First-principles data

Compound & Space group & Case & Theory & Result & experiment \\
\hline
Sn2Ge2SeS & P4mm & - & LDA & ρ_calc 6.404 g/cm3; mean nearest-neighbor separation 2.714 Å; a 3.658 Å; c-axis lattice parameter 9.569 Å; average of the 9 shortest interatomic distances from the Sn site 3.023 Å & - \\
Mg4SSeTe2 & Cm & - & PBEsol & ρ_calc 3.370 g/cm3; mean nearest-neighbor separation 2.567 Å; a 14.39 Å; cell length b 4.313 Å; c-axis lattice parameter 7.472 Å; angle between the a and c axes of the conventional cell 100.0 ° & - \\
HfZr3O8 & Pmm2 & - & PBE & ρ_calc 3.758 g/cm3; mean nearest-neighbor separation 2.003 Å; a 4.034 Å; cell length b 6.511 Å; c-axis lattice parameter 9.759 Å; average of the 5 shortest interatomic distances from the Zr site 2.052 Å & - \\
K3HI2 & P4/mmm & - & PBE+D3(BJ) & ρ_calc 2.475 g/cm3; mean nearest-neighbor separation 3.089 Å; a 4.754 Å; c-axis lattice parameter 11.04 Å; avg. 1NN shell distance (K site) 3.227 Å & - \\
ordered ZnSe0.5Te0.5 & P-4m2 & - & PBEsol & ρ_calc 5.575 g/cm3; mean nearest-neighbor separation 2.507 Å; a 4.149 Å; c-axis lattice parameter 5.836 Å; average of the 4 shortest interatomic distances from the Zn site 2.538 Å & - \\
Ti2TaHfSi4 & Pmmm & - & PBEsol & ρ_calc 7.744 g/cm3; mean nearest-neighbor separation 2.609 Å; a 3.632 Å; cell length b 4.430 Å; c-axis lattice parameter 7.564 Å; average of the 12 shortest interatomic distances from the Hf site 2.815 Å & - \\
TiHfSnBaO6 & F-43m & - & PBEsol & ρ_calc 7.329 g/cm3; mean nearest-neighbor separation 2.153 Å; a 8.063 Å; average of the 12 shortest interatomic distances from the Ba site 2.851 Å & - \\
AlScGd2O6 & P4/mmm & - & PBE & ρ_calc 6.787 g/cm3; mean nearest-neighbor separation 2.058 Å; a 3.916 Å; c-axis lattice parameter 7.698 Å; average of the 12 shortest interatomic distances from the Gd site 2.754 Å & - \\
Ti2PbSr3O9 & P4/mmm & - & PBE & ρ_calc 5.876 g/cm3; mean nearest-neighbor separation 2.148 Å; a 4.064 Å; c-axis lattice parameter 12.14 Å; average of the 6 shortest interatomic distances from the Pb site 2.091 Å & - \\
TaRuSn2O6 & Pmm2 & - & PBEsol & ρ_calc 7.994 g/cm3; mean nearest-neighbor separation 2.023 Å; a 4.015 Å; cell length b 7.988 Å; c-axis lattice parameter 3.986 Å; avg. 1NN shell distance (Sn site) 2.236 Å & - \\
Pb3Sc2O5F2 & I4/mmm & - & PBEsol & ρ_calc 7.762 g/cm3; mean nearest-neighbor separation 2.211 Å; a 4.088 Å; c-axis lattice parameter 21.24 Å; average of the 6 shortest interatomic distances from the Sc site 2.069 Å & - \\
V2MgCaP4 & P4/mmm & - & PBE & ρ_calc 3.484 g/cm3; mean nearest-neighbor separation 2.568 Å; a 5.189 Å; c-axis lattice parameter 5.136 Å; average of the 6 shortest interatomic distances from the V site 2.586 Å & - \\
wurtzite MgS & P63mc & started as Cmc21 & PBEsol & ρ_calc 2.078 g/cm3; mean nearest-neighbor separation 2.444 Å; a 4.026 Å; c-axis lattice parameter 6.418 Å; closest interatomic contact involving magnesium 2.444 Å & MgS (Fm-3m): density 2.68 g/cm³ (pycnometry) \\
minrecordite (ZnCaC2O6) & - & - & r2SCAN & ρ_calc 3.479 g/cm3; mean nearest-neighbor separation 1.480 Å; a 4.826 Å; c-axis lattice parameter 16.01 Å; average of the 6 shortest interatomic distances from the Ca site 2.370 Å & density 3.44 g/cm³ (minrecordite), a = 4.818, c = 16.029 Å (minrecordite) \\
Mo2Hf & Fd-3m & -0.5% uniaxial strain parallel to [110] & r2SCAN & ρ_calc 11.47 g/cm3; mean nearest-neighbor separation 2.813 Å; minimum first-shell distance around Hf 3.118 Å; maximum distance from Hf to its first-shell neighbors 3.271 Å; ⟨ε_⊥⟩ 0.169 % & unstrained Mo2Hf (phase not stated): density 11.5 g/cm³ (approximate) \\
Mn2Zn2AsSb & P4mm & - & PBEsol & ρ_calc 7.810 g/cm3; mean nearest-neighbor separation 2.568 Å; a 3.542 Å; c-axis lattice parameter 7.409 Å; average of the 12 shortest interatomic distances from the Zn site 2.810 Å & - \\